formula & space group & system & method & result \\
\hline
alpha-cristobalite germanium oxide & P41212, No. 92 & +2.4% biaxial strain in the (001) plane, other dimensions held & DFT (PBEsol) & total energy per atom referenced to zero strain 1.458 meV atom⁻¹; average in-plane stress (σxx + σyy)/2 (tensile > 0) 0.971 GPa \\
ordered HgSe0.8Te0.2 & I-4m2, No. 119 & -1% uniaxial strain along [001] & Stillinger-Weber (force field) & total energy per atom referenced to zero strain 0.321 meV atom⁻¹; longitudinal stress in uniaxial tension (+) or compression (−) -0.351 GPa \\
ordered Si0.5Ge2.5N4 & Pm, No. 6 & -2.4% biaxial strain in the (001) plane & CHGNet 0.3.0 (machine-learned potential) & total energy per atom referenced to zero strain 9.644 meV atom⁻¹; average in-plane stress (σxx + σyy)/2 (tensile > 0) -5.254 GPa \\
BaZnOS & Cmcm & +2.4% biaxial strain in the (100) plane & CHGNet 0.3.0 (machine-learned potential) & total energy per atom referenced to zero strain 4.783 meV atom⁻¹; average in-plane stress (σxx + σyy)/2 (tensile > 0) 1.530 GPa \\
Zr2CN & R-3m & +0.5% biaxial strain in the (0001) plane & PET-MAD-S 1.6 (machine-learned potential) & total energy per atom referenced to zero strain 0.875 meV atom⁻¹; average in-plane stress (σxx + σyy)/2 (tensile > 0) 2.229 GPa \\
Ga5AlN6 & Cm, No. 8 & +3% biaxial strain in the (001) plane, other dimensions held & GFN1-xTB (tight binding) & total energy per atom referenced to zero strain 15.31 meV atom⁻¹; average in-plane stress (σxx + σyy)/2 (tensile > 0) 5.942 GPa \\
niobium monoarsenide & I41md, No. 109 & +1% biaxial strain in the (110) plane & DFT-LDA & total energy per atom referenced to zero strain 4.279 meV atom⁻¹; average in-plane stress (σxx + σyy)/2 (tensile > 0) 3.970 GPa \\
IrCo2 & C2/c, No. 15 & -0.75% biaxial strain in the (001) plane & MACE-MPA-0 (machine-learned potential) & total energy per atom referenced to zero strain 2.164 meV atom⁻¹; average in-plane stress (σxx + σyy)/2 (tensile > 0) -3.872 GPa \\
Li2TaNbO6 & R-3, No. 148 & +2% uniaxial strain along [1-100], other dimensions held & PW91 & total energy per atom referenced to zero strain 3.408 meV atom⁻¹; longitudinal stress in uniaxial tension (+) or compression (−) 4.878 GPa \\
Al4NPAs2 & Cm, No. 8 & +1.5% biaxial strain in the (001) plane & DFT (PBEsol) & total energy per atom referenced to zero strain 3.647 meV atom⁻¹; average in-plane stress (σxx + σyy)/2 (tensile > 0) 2.061 GPa \\
WSeTe & - & two-dimensional (2D) nanosheet, +1% uniaxial strain along a shortest lattice vector & Stillinger-Weber (force field) & total energy per atom referenced to zero strain 1.071 meV atom⁻¹; uniaxial stress (tension positive) 1.008 N/m \\
cubic barium titanium oxide & - & -2.4% uniaxial strain along [110], other dimensions held & DFT (PBE) & total energy per atom referenced to zero strain 8.002 meV atom⁻¹; longitudinal stress in uniaxial tension (+) or compression (−) -8.166 GPa \\
InGaSb2 & P3m1 & -3% uniaxial strain along [11-20] & DFT (PBE) & total energy per atom referenced to zero strain 6.027 meV atom⁻¹; longitudinal stress in uniaxial tension (+) or compression (−) -1.982 GPa \\
YInN2 & C2/m, No. 12 & +2% uniaxial strain along [100], other dimensions held & DFT (PBEsol) & total energy per atom referenced to zero strain 4.984 meV atom⁻¹; longitudinal stress in uniaxial tension (+) or compression (−) 6.029 GPa \\
cubic perovskite SrNbO3 & - & -1.5% biaxial strain in the (110) plane & SevenNet-l3i5 (machine-learned potential) & total energy per atom referenced to zero strain 5.197 meV atom⁻¹; average in-plane stress (σxx + σyy)/2 (tensile > 0) -4.140 GPa \\
C15 YFe2 & Fd-3m, No. 227 & -3% biaxial strain in the (111) plane & CHGNet 0.3.0 (machine-learned potential) & total energy per atom referenced to zero strain 15.37 meV atom⁻¹; average in-plane stress (σxx + σyy)/2 (tensile > 0) -5.267 GPa \\